First-principles data

compound	space group	functional	result
Sc₃FeCo₂	P4/mmm, #123	DFT (r2SCAN)	volumetric mass density 5.29 g/cm³; atomization energy per atom 4.53 eV per atom; DOS at E_F 0.604 per eV per atom
LaCr3Sn	P21/m	DFT (r2SCAN)	volumetric mass density 6.60 g/cm³; formation energy ΔE_cp relative to the most competing phases 68 meV per atom; atomization energy per atom 3.83 eV per atom; DOS at E_F 0.36 per eV per atom
MnGeBO₅	P1̄, #2	r2SCAN+U	volumetric mass density 4.87 g/cm³; formation energy ΔE_cp relative to the most competing phases 76 meV per atom
Ta5N3	P31m	DFT (r2SCAN)	volumetric mass density 15.50 g/cm³; formation energy ΔE_cp relative to the most competing phases 93 meV per atom; atomization energy per atom 7.79 eV per atom; DOS at E_F 0.36 per eV per atom
HfZrSnO₆	P3̄1c, #163	r2SCAN+rVV10	volumetric mass density 7.28 g/cm³; formation energy ΔE_cp relative to the most competing phases 150 meV per atom; atomization energy per atom 6.75 eV per atom
TiTa2O7	P63/mmc	r2SCAN+rVV10	volumetric mass density 6.58 g/cm³; formation energy ΔE_cp relative to the most competing phases 305 meV per atom; atomization energy per atom 7.06 eV per atom
Pt2Al3Si	Pmma	DFT (r2SCAN)	volumetric mass density 8.28 g/cm³; formation energy ΔE_cp relative to the most competing phases 15 meV per atom; atomization energy per atom 5.35 eV per atom; DOS at E_F 0.35 per eV per atom
NaReSiO₆	P2₁, #4	DFT (r2SCAN)	volumetric mass density 3.54 g/cm³; formation energy ΔE_cp relative to the most competing phases 178 meV per atom; atomization energy per atom 5.52 eV per atom
Th₂C₂Sb	C2/c, #15	DFT (r2SCAN)	volumetric mass density 9.09 g/cm³; formation energy ΔE_cp relative to the most competing phases -54 meV per atom; atomization energy per atom 6.66 eV per atom; DOS at E_F 0.19 per eV per atom
Sr2BeIrO6	Fm-3m	DFT (r2SCAN)	volumetric mass density 7.08 g/cm³; formation energy ΔE_cp relative to the most competing phases 121 meV per atom; atomization energy per atom 5.28 eV per atom
WMo₆Re₂C₉	P6̄m2, #187	DFT (r2SCAN)	volumetric mass density 11.14 g/cm³; formation energy ΔE_cp relative to the most competing phases 72 meV per atom; atomization energy per atom 7.04 eV per atom; DOS at E_F 0.19 per eV per atom
GeW2O7	P1	r2SCAN+U+rVV10	volumetric mass density 8.48 g/cm³; formation energy ΔE_cp relative to the most competing phases 94 meV per atom